[r2SCAN+rVV10] BaGa(BO3)F2 (P6_3/m, #176): mass per unit volume = 5.18 g cm⁻³, formation energy with respect to competing phases = -17 meV atom⁻¹, energy of cohesion = 5.84 eV/atom